Computed values

Within binary-encounter-Bethe (BEB) theory on G0W0 levels//ωB97X-D3(BJ), gaseous ReH (name: rhenium monohydride) (remark: not checked against measurements) is found to have a Maxwellian EII rate coefficient at kT_e = 2 eV of 1e-15 m³/s, a Maxwellian EII rate coefficient at kT_e = 3 eV of 5.2e-15 m³/s, a Maxwellian EII rate coefficient at kT_e = 5 eV of 2.2e-14 m³/s and a Maxwellian EII rate coefficient at kT_e = 10 eV of 8e-14 m³/s.
Within HSE06 on r2SCAN geometries, an In atom (neighbours O at 2.09, 2.14, 2.18, 2.23 and 2.24 Å; nearest metal Zn at 2.96 Å; 5.12 Å from the defect) at an O vacancy with one H 3.5 Å away (charge 0; as H on metal; the missing O was bonded to 1 Ga and 3 Zn; the metals nearest to the vacant site are Zn at 1.6 Å, Zn at 2.0 Å, Zn at 2.0 Å, Zn at 2.2 Å and Zn at 3.2 Å) in amorphous In-Ga-Zn-O (In:Ga:Zn = 2:1:3) (remark: a learned potential made the glass; this form is never the stable one in HSE06) is found to have a Ns↑ − Ns↓ in the atom's PAW sphere of 0.003 electrons, a p-projected spin density integrated over the atomic PAW sphere of 0.001 electrons and a d-projected spin population within the atomic PAW sphere of 0.000 electrons.
Within LAK on r2SCAN geometries, an O atom (bonded to 3 Ga; 3.49 Å from the defect) at interstitial H (charge -1; as a hydroxyl; nearest metals Ga at 2.5 Å, Ga at 2.7 Å, In at 2.7 Å, In at 2.7 Å and Zn at 2.8 Å) in amorphous In-Ga-Zn oxide (In:Ga:Zn = 1:4:1) (remark: such values missed their lab check; a learned potential made the glass; metals trap two of the electrons, and in HSE06 such forms are almost never as stable as charge +1; includes a lasting rearrangement of the glass) is found to have a ¹⁷O quadrupole coupling constant (C_Q) of 5.60 MHz.
A surface W atom (bonded to 10 W, and to C of the adsorbate; level with the adsorbate-free surface's top heavy atom; one of 2 alike) beside intact adsorbed benzaldehyde on W(110) (clean surface) (adsorbate coverage of 0.88 per nm²) was studied in r2SCAN on r2SCAN+rVV10 geometries, where its ground-state Bader charge of W equals 0.11 e and its net Bader charge of the core-ionized tungsten atom, core-hole charge included equals -0.47 e.
2L WSSe (SeWS–SWSe, AbA BcB stacking) (-2% in-plane biaxial strain, sites labeled bottom to top, uppercase for anions and lowercase for cations) was studied in r2SCAN+rVV10 (remark: not checked against measurements), where its calculated bandgap equals 1.41 eV.
Within optB86b-vdW on r2SCAN geometries, W diffusing by the vacancy mechanism in ScAl (#221) (occupying the Al lattice site, associated with a missing Al atom) (remark: not checked against measurements) is found to have an Eb(solute–vacancy), with Eb > 0 for attraction of -0.15 eV.
the reaction Al(CH3)2Cl* → Al(CH3)2* + Cl* on Al-terminated RuAl(100) precovered with 2.5 acac per nm² (1.61 nm² cell, acac: acetylacetonate) was studied in RPBE//rev-vdW-DF2 (remark: the saddle has no imaginary mode on a rigid slab; it binds differently on the clean surface; the clean surface's cell may differ in width), where its ΔETS relative to the clean surface (gas-phase reference for both) equals 1.14 eV.
A complex of antisite C on the Si sublattice and O on the C site in beta-silicon carbide (3C polytype, charge +1, spin 1/2, about C3v symmetry, nucleus: Si with 4 C at 1.87 to 1.94 Å, 3.05 Å from the atom with the most spin, mean of 6 alike) was studied in DD-PBE0 on HSE06 geometries (remark: the isotropic part lacks core polarization), where its isotropic HFCC of ²⁹Si equals -12.5 MHz and its anisotropic ²⁹Si hyperfine constant b (A∥ = a + 2b) equals -2.01 MHz.
Zr on Hf's site next to interstitial Cu in monoclinic HfO2 (P21/c) (charge +2, spin 1/2, about C1 symmetry, nucleus: Hf with 7 O at 2.04 to 2.23 Å and 1 Cu at 2.55 Å, 2.55 Å from the atom with the most spin, the lower in isotropic coupling's size of 2 such) was studied in r2SCAN on HSE06 geometries (remark: hardly checked against measurements for such a metal; the isotropic part lacks core polarization), where its isotropic component of the ¹⁷⁷Hf hyperfine tensor equals -5.86 MHz and its ¹⁷⁷Hf anisotropic hyperfine parameter b (A∥ = a + 2b) equals -0.32 MHz.
An ordered monolayer of the phosphonic acid C10H6F17O3P (R-PO(OH)2 → RPO3H* + ½ H2, R = 1H,1H,2H,2H-perfluorodecyl) on pristine (110) face of NiAl (surface density 3.46 molecules per nm², 2 in each cell) was studied in rev-vdW-DF2 (remark: not checked against measurements), where its reaction energy per molecule relative to the uncoated surface and gas-phase molecules (negative = favorable) equals -2.86 eV, its area-normalized reaction energy with respect to the uncoated substrate and the vapor (negative values favorable) equals -9.9 eV/nm² and its WF of the uncoated surface equals 4.92 eV.
Ti on In's site next to Zn on In's site in bixbyite In2O3 (Ia-3) (charge +1, spin 1/2, on the In site with 6 O at a mean 2.19 Å and the In site with 6 O at a mean 2.19 Å, about C1 symmetry, nucleus: O with 4 In at 2.15 to 2.29 Å, 2.66 Å from the atom with the most spin) was studied in r2SCAN on HSE06 geometries (remark: a lower, rearranged state exists; in a test radical the isotropic part was over 25% off the all-electron value), where its ¹⁷O hyperfine coupling (Axx + Ayy + Azz)/3 equals -18.5 MHz and its ¹⁷O anisotropic HFCC A_aniso (A∥ = A_iso + 2A_aniso) equals -20.8 MHz.
Within r²SCAN, V_N defect in the interface region of Al2O3 on Al0.25Ga0.75N(0001) (interface 2: N-polar Al0.25Ga0.75N(000-1) against Al2O3, site 0.9 Å into Al0.25Ga0.75N with 1 Al and 3 Ga neighbours) (remark: one site in one model; a metastable level in HSE06; the same calculation in HSE06 missed its lab check) is found to have a thermodynamic charge-state transition energy (+2/+1) from the valence band top of Al0.25Ga0.75N of 0.43 eV.
the gas-phase reaction BCl3(tetrahydrofuran) + e⁻ → BCl3⁻ + tetrahydrofuran⁺ + e⁻ (thf: tetrahydrofuran) was studied in CCSD(T)//ωB97X-D3(BJ) (remark: not checked against measurements), where its thermochemical onset at 0 K equals 9.70 eV.
Cu at the coherent Rh(111)/Ru(0001) interface (solute coverage 1 atom per 0.75 nm², 1:1 coincidence cell, 0° rotation, Ru strained -0.6% and -0.6%) was studied in r²SCAN (remark: this method missed its lab check; an idealized interface, with no sites tried inside the Ru; the host has moments that may be an artifact; the conductor would break within itself first), where its Rice-Wang embrittlement energy per solute atom, signed negative for embrittlers and positive for cohesion enhancers, solute ending up on the Ru fracture surface equals 0.25 eV and its ΔW_sep (solute on the Ru fracture surface) equals 0.05 J m-2.
Within LDA, polar orthorhombic (Pca21) HfO2 with S on 6.25% of the anion sites (mechanically free, Hf32O60S4 cell, monodomain, long axis as 1, polarization as 3, sign of P taken from the fluorite reference) (remark: not checked against measurements) is found to have a piezoelectric coefficient e33 of -1.94 C m⁻², a piezoelectric coefficient e31 of -0.88 C m⁻², a piezoelectric coefficient e32 of -1.71 C m⁻², a piezoelectric coefficient e15 of -0.21 C m⁻² and a piezoelectric coefficient e24 of 0.54 C m⁻².
Within r²SCAN, the H interstitial near the interfaces of a HfO2/SiO2/Si(110) gate stack (1.2 Å into the Si from interface 1, the upper (110) face of Si against SiO2, bonded to 1 O at charge +1, bonded to 1 Si at charge -1) (remark: one site in one model; its depth differs with its charge; the same calculation in HSE06 missed its lab check) is found to have a spacing of the (q/q−1) and (q+1/q) charge transition levels, U_eff = ε(q/q−1) − ε(q+1/q), at q = 0 of 0.03 eV.